With PBEsol, we obtain for the band of the Si-Cl stretch of Cl bonded to Si (one mode per cell) at the reacting site before the step Cl* + H* → HCl(g) (with both atoms from the first of two neighbouring top atoms that aren't dimerised (SiH-Cl and GeH-H); each site atom also has an outer H) on otherwise H-covered Si(001)-2×1 (2.4 nm² cell) an average bond length for the stretching mode of 2.079 Å.
With harmonic transition-state theory on r2SCAN+rVV10//rev-vdW-DF2, we obtain for adsorbed Ni(C<sub>2</sub>H<sub>5</sub>)Cl + adsorbed H → adsorbed NiCl + adsorbed C<sub>2</sub>H<sub>6</sub> on Al-terminated Ni<sub>2</sub>Al<sub>3</sub>(10-11) (remark: the same calculation in rev-vdW-DF2 missed its lab check on barriers; the saddle is only one stage's, and another may be higher; DFT didn't follow the whole path) a lg(k<sub>f</sub>/s⁻¹) at 200 °C, site-normalised, unit coverages of 2.4, a lg(k<sub>f</sub>/s⁻¹) at 300 °C, site-normalised, unit coverages of 4.3, a lg(k<sub>f</sub>/s⁻¹) at 400 °C, site-normalised, unit coverages of 5.6 and a log10 of the site-normalized backward rate constant in s⁻¹ at unit coverages, 300 °C of 5.5.
With r2SCAN, we obtain for Ge on Si's site at the C core of the basal 90° Shockley partial in SiC in P63mc (4H polytype, Burgers vector 1/3⟨1-100⟩, line along ⟨11-20⟩, glide plane (0001), core structure: glide set, with the double-period reconstruction, one defect per 12.3 Å of line) (remark: this method missed its lab check in Si) a binding energy to the dislocation (positive = attractive) at a Fermi level 0.48 eV above the VBM of 0.27 eV and a binding energy to the dislocation (positive = attractive) at a Fermi level 2.4 eV above the VBM of 0.27 eV.
Calculations on a bilayer of SnSSe (S-Sn-Se from the bottom) in AbC CaB stacking (stacking order: bottom → top, anions: uppercase) with rev-vdW-DF2 (remark: not checked against measurements) yield an electrostatic potential difference (vacuum above minus vacuum below) of 649.1 mV.
Calculations on Hf-site Si near the a-HfO<sub>2</sub>/a-In<sub>3</sub>GaZn<sub>2</sub>O<sub>8</sub> interface (d = 2.5 Å from interface 1 into a-HfO<sub>2</sub>, local coordination 8 × O) with TASK (remark: one site in one model; shallow levels aren't counted) yield a stable defect charge from VBM to CBM of amorphous In<sub>3</sub>GaZn<sub>2</sub>O<sub>8</sub> of 0.00 e.
With HSE06 ΔSCF on r2SCAN+rVV10 geometries, we obtain for a surface Ge atom (bonded to 3 Ge, and to Si of the adsorbate; 0.5 Å below the adsorbate-free surface's top heavy atom; one of 2 alike) beside the adsorbed product of the step Si2Cl6 → SiCl3* + SiCl3* (SiCl3 = trichlorosilyl) on clean Ge(100)-p(2×2) surface with asymmetric dimers (adsorption density 0.78 nm⁻²) (remark: its lab check passed, but had no case like this; a 3p hole stands in for the 3d one; the product may have lower forms) a Ge 3d5/2 binding energy (referenced to the vacuum level of the adsorbate-free surface, calibrated to one measured line) of 33.92 eV and a Ge 3d5/2 chemical shift referenced to the substrate's own Ge 3d5/2 line of 0.09 eV.
With r2SCAN+rVV10 on rev-vdW-DF2 geometries, we obtain for an ordered monolayer of the carboxylic acid C13H26O2 (R-COOH → RCOO* + ½ H2, R = dodecyl) on bare Cu(110) (5.58 molecules per nm², 1 per cell) (remark: this kind of calculation missed its lab check; such changes were mostly too negative; a thicker slab binds a little more weakly) a Φ<sub>coated</sub> − Φ<sub>uncoated</sub> of -0.05 eV.
Calculations on a Sn<sub>Ta</sub> center in TaC (tantalum carbide) in Fm-3m, cubic with optB86b-vdW on r2SCAN geometries (remark: not checked against measurements) yield a solution energy of Sn relative to bulk Sn and bulk Ta of 5.69 eV.
With r2SCAN, we obtain for an In atom (with a share of the trapped electrons; neighbours O at 2.17, 2.18, 2.20, 2.37 and 2.37 Å; nearest metal In at 2.86 Å; 2.74 Å from the defect) at interstitial H (charge -1; as a hydroxyl; nearest metals Zn at 2.6 Å, Ga at 2.7 Å, In at 2.7 Å, In at 2.7 Å and Zn at 3.1 Å) in amorphous In-Ga-Zn oxide (In:Ga:Zn = 2:1:1) (remark: such values missed their lab check, which had only other elements; a learned potential made the glass; it may ionize in a larger cell; metals trap two of the electrons, and in HSE06 such forms are almost never as stable as charge +1) a ¹¹⁵In quadrupolar coupling constant C_Q of 199 MHz and a η (EFG) of 0.69.
Calculations on a surface O atom (bonded to 2 Al; accepting an H bond from F, accepting an H bond from O; level with the adsorbate-free surface's top heavy atom) beside reacted atomic F (turned into HF (with H from the slab, with no bond to the surface)) on hydroxylated α-Al<sub>2</sub>O<sub>3</sub>(0001) surface with 15.3 bridging OH groups per nm² (adsorption density 0.73 nm⁻²) with r2SCAN+rVV10 (remark: other products may be lower) yield a smallest bonded O–Al distance of 1.84 Å, a longest O–Al bond length of 1.95 Å, a length of the hydrogen bond accepted from oxygen, measured between H and the acceptor of 2.25 Å and a length of the hydrogen bond accepted from fluorine, measured between H and the acceptor of 1.54 Å.
Calculations on gaseous Mg(EtCp)F⁺ (doublet, cation of: (ethylcyclopentadienyl)fluoromagnesium) with ωB97X-D3(BJ) yield a zero-point vibrational energy of 3.848 eV.
With harmonic transition-state theory on rev-vdW-DF2, we obtain for the reaction Ni(CO)<sub>4</sub>* → Ni(CO)<sub>3</sub>* + CO* on the Al/Ni termination of NiAl(110) precovered by C<sub>2</sub>H<sub>5</sub> at 4.3 per nm² (surface cell area 0.94 nm²) (remark: this method missed its lab check on clean surfaces' barriers; the layer rearranges into a higher form than its reference, and a lower one may exist; any barrier to entering the layer is left out; may be too fast, as any rise to the separated fragments isn't counted) a log10 of the probability of reaction per impinging gas molecule at 300 °C, provided the layer does not block it of 0.0.